We ran DD-PBE0 on HSE06 geometries on interstitial Ta in diamond cubic Si (space group Fd-3m) (charge +1, spin 1, about C3v symmetry, nucleus: Si with 4 Si at 2.35 to 2.44 Å and 1 Ta at 2.75 Å, 2.75 Å from the atom with the most spin, mean of 3 alike) (remark: the ground state is unsure; sensitive to the k-mesh; the isotropic part lacks core polarization) and found that its ²⁹Si a_iso is -3.05 MHz and its anisotropic ²⁹Si hyperfine constant b (A∥ = a + 2b) is -6.89 MHz. When the aqueous F⁻ etch step on SiN_x (cage cluster Si₄(NH)₆, Si-N bond broken at corner SiF-NH, other corners H-passivated) (3 further explicit waters, etchant at 1 mol/L, associative path) is calculated with ωB97M-V/SMD//B3LYP-D4 (remark: this method missed its lab check), the Eel(reactant complex) − Eel(separated reactants) is -47.0 kJ mol⁻¹, the electronic energy of TS1 (Si–F bond formation) relative to the isolated reactants is -19.7 kJ mol⁻¹, the Eel(INT1, adduct) − Eel(separated reactants) is -55.1 kJ mol⁻¹, the relative electronic energy of TS2 (H transfer, separated reactants as zero) is -24.9 kJ mol⁻¹, the ΔE_elec of INT2 (adduct) vs. separated reactants is -35.1 kJ mol⁻¹ and the electronic energy of the third saddle point (Si-N breaking) relative to the separated-reactant limit is -31.0 kJ mol⁻¹. When an O atom (bonded to 2 In, 1 Ga and 1 Zn; 2.85 Å from the defect) at interstitial H (charge +1; as a hydroxyl; nearest metals Ga at 2.3 Å, Zn at 2.5 Å, In at 2.6 Å, In at 2.9 Å and Ga at 2.9 Å) in amorphous oxide with a metal composition of In:Ga:Zn = 1:3:6 is calculated with r2SCAN (remark: not checked against measurements; a learned potential made the glass; without the cell's charged background, about 0.2 eV higher per unit of positive charge; with the core hole its sign may differ), the initial-state O 1s core-level binding energy shift relative to the O average in the defect-free film is -0.11 eV and the O 1s BE shift (initial state only, same atom, defective minus pristine) is -0.01 eV. When gaseous TiCl(OEt)⁺ (doublet, cation of: chloro(ethoxo)titanium) is calculated with ωB97X-D3(BJ), the distance between the titanium and chlorine atoms is 2.166 Å, the distance between the titanium and oxygen atoms is 1.704 Å and the chlorine–titanium–oxygen angle is 128 °.